Simulation summary

| Formula | System | Method | Remark | W 4f7/2 binding energy (referenced to the Fermi level, calibrated to one measured line) [eV] | Binding energy offset of the tungsten 4f7/2 photoemission peak from the substrate's own peak [eV] | W 4f7/2 CLS in the initial-state approximation, relative to the substrate peak [eV] | ΔBE_final(W 4f7/2) vs. substrate peak [eV] |
|---|---|---|---|---|---|---|---|
| pristine tungsten (110) substrate | surface W atom (bonded to 10 W, and to 2 Cl of the adsorbate; 0.1 Å above the adsorbate-free surface's top heavy atom) beside the adsorbed product of the step TiCl2* → TiCl* + Cl* (earlier: TiCl4 dissociates at its bond to Cl, then the fragment gives Cl to the face), adsorption density 0.88 nm⁻² | r²SCAN ΔSCF on r²SCAN+rVV10 geometries | its lab check passed, but had no case like this; the product may have lower forms | 31.38 | -0.01 | 0.21 | -0.22 |